DFT results

## PdRh₂Ru(110) surface (P4/mmm, #123), 7.6 Å slab
LDA results
density of states within about 0.2 eV of the Fermi level: 1.336 states/eV per atom

## CuNbRu₂Ta₂(110) surface (P4mm, #99), 6.4 Å slab
r²SCAN+SOC results
density of states within about 0.2 eV of the Fermi level: 0.617 states/eV per atom

## CoNi4 (I4/m)
HSE06 results
density of states within about 0.2 eV of the Fermi level: 0.294 states/eV per atom
spin polarisation near the Fermi level: -31.49 %
largest spin moment on one atom: 2.147 μB

## Ir2Rh (P-3m1)
r²SCAN results
density of states within about 0.2 eV of the Fermi level: 0.974 states/eV per atom
mean Fermi velocity: 6.379 10⁵ m/s

## MgTi₅(11-20) surface (P-6m2, #187), 5.8 Å slab
HISS results
density of states within about 0.2 eV of the Fermi level: 0.583 states/eV per atom

## Ni₂Sn₃ (P6₃/mmc, #194)
LDA results
density of states within about 0.2 eV of the Fermi level: 0.350 states/eV per atom

## Sc3RhAl3Si2 (P-62m), (10-10) surface, 17.1 Å film
r²SCAN+rVV10 results
density of states within about 0.2 eV of the Fermi level: 0.341 states/eV per atom

## Sc3Cu4Si2 (P-62m), (10-10) surface, 21.9 Å film
PBEsol results
density of states within about 0.2 eV of the Fermi level: 0.568 states/eV per atom

## Ru₅Ta₄Zn(110) surface (P4/mmm, #123), 8.9 Å slab
HSE06 results
remark: doubtful
density of states within about 0.2 eV of the Fermi level: 0.391 states/eV per atom

## BaMgCu2 (R-3m), (11-20) surface, 4.5 Å film
r²SCAN+SOC results
remark: doubtful
density of states within about 0.2 eV of the Fermi level: 0.372 states/eV per atom

## Au₈Cu₂Mn, (110) thin film, thickness t ≈ 8 Å (ordered-cell indices), Hg substitution at the outermost Au sites
BEEF-vdW results
density of states within about 0.2 eV of the Fermi level: 0.394 states/eV per atom
largest spin moment on one atom: 4.062 μB

## CuHfSc₂, (110) thin film, with a thickness of about 9 Å, orientation given in the ordered crystal's own axes
HSE06 results
density of states within about 0.2 eV of the Fermi level: 0.844 states/eV per atom

## Ba₂Bi₂Sn (Immm, #71)
HSE06 results
density of states within about 0.2 eV of the Fermi level: 0.358 states/eV per atom

## ZrTiSn (I4/mmm)
HISS results
density of states within about 0.2 eV of the Fermi level: 0.356 states/eV per atom
spin polarisation near the Fermi level: -12.81 %

## Ag₄Cu₃(001) surface (C2/m, #12), 7.5 Å slab
r²SCAN results
remark: doubtful
density of states within about 0.2 eV of the Fermi level: 0.321 states/eV per atom

## Sn2Te2Se (R-3m), sheet, 1 layer
r²SCAN results
remark: doubtful: the k-mesh, or the interpolation on it, may be too coarse
density of states within about 0.2 eV of the Fermi level: 0.421 states/eV per atom

## TlSe-type InGaSe2 (I4/mcm)
HSE06 results
density of states within about 0.2 eV of the Fermi level: 0.074 states/eV per atom

## Hf4SnC2Se (P-6m2)
optPBE-vdW results
density of states within about 0.2 eV of the Fermi level: 0.322 states/eV per atom

## CaCd₂Cu₉(100) surface (P4/mbm, #127), 4.1 Å slab
PBEsol results
density of states within about 0.2 eV of the Fermi level: 0.424 states/eV per atom

## IrRh₃(100) surface (I4/mmm, #139), 9.5 Å slab
MS-B86bl results
remark: doubtful
density of states within about 0.2 eV of the Fermi level: 1.298 states/eV per atom

## AuGaZn₄ (P4/mmm, #123)
PBEsol results
density of states within about 0.2 eV of the Fermi level: 0.223 states/eV per atom

## MgRh₂Ta(100) surface (I4/mmm, #139), 8.4 Å slab
HSE06 results
density of states within about 0.2 eV of the Fermi level: 0.667 states/eV per atom

## Bi₂NiPt(11-20) surface (P-3m1, #164), 6.4 Å slab
HSE06 results
remark: doubtful
density of states within about 0.2 eV of the Fermi level: 0.456 states/eV per atom

## CuFe₂Zr₃(101) surface (P4/mmm, #123), 8.9 Å slab
r²SCAN results
density of states within about 0.2 eV of the Fermi level: 0.721 states/eV per atom